{"compound": "SiGe", "space_group": "Cmc21", "system": "neutral Li interstitial, under +2.4% of biaxial strain in the (10-10) plane, 32-atom cell, Ge-rich", "method": "DFT (PBE)", "remark": "doubtful: it includes the strain energy of another functional's geometry", "formation energy [eV]": 0.4}
{"compound": "Cd3SSeTe", "space_group": "P3m1", "system": "neutral Te-on-Se antisite (site 2 of 2), 36-atom cell", "method": "HSE06@PBE", "calculated widest gap near the Fermi level [eV]": 0.781, "calculated gap between filled and empty levels [eV]": 0.781}
{"compound": "ordered In0.4Ga0.4Al0.2As", "space_group": "Cm", "system": "(010)-oriented surface, film thickness 4.1 Å", "method": "DFT-LDA", "electron affinity [eV]": 3.9}
{"compound": "TiNbInC", "space_group": "P-6m2", "system": "chlorine-on-carbon substitution, 1/8 substitution", "method": "DFT (PBE)", "density of states within about 0.4 eV of the Fermi level [states/eV per atom]": 0.503}
{"compound": "Li3Ga2AlO6", "space_group": "C2/m", "method": "MACE-MPA-0 (machine-learned potential)", "shear modulus (Hill average) [GPa]": 87.64, "Young's modulus (Hill average) [GPa]": 217.0}
{"compound": "Ba2HF3", "space_group": "R3m", "method": "PBE+D3(BJ)", "remark": "doubtful: it includes the strain energy of another functional's geometry", "formation energy [eV/atom]": -3.3}
{"compound": "ZrSiC2", "space_group": "P63mc", "system": "ε_biaxial = +1%, strain plane (0001) in the ordered-cell basis", "method": "DFT (PBEsol)", "lattice constant a [Å]": 3.319, "lattice constant c [Å]": 11.18}
{"compound": "LiSbO3 (lithium antimonate)", "space_group": "R-3", "system": "(11-20)-oriented surface, film thickness 7.8 Å", "method": "DFT (PBEsol)", "electron affinity [eV]": 5.2}
{"compound": "MoTaS2Se2", "space_group": "P3m1", "method": "PBE+D3(BJ)", "lattice constant a [Å]": 3.290, "lattice constant c [Å]": 12.34}
{"compound": "TaPO5", "system": "(100)-oriented film, slab thickness of about 10 Å, surface indexed in the ordered cell", "method": "HSE06@PBE", "ionization potential [eV]": 8.8}
{"compound": "wurtzite silicon carbide", "system": "(10-10)-oriented surface, 8.0 Å layer with hydrogen surface passivation", "method": "PBE+D4", "electron affinity [eV]": 2.0}
{"compound": "D022 VAl3", "space_group": "I4/mmm", "method": "revPBE", "density of states within about 0.4 eV of the Fermi level [states/eV per atom]": 0.267}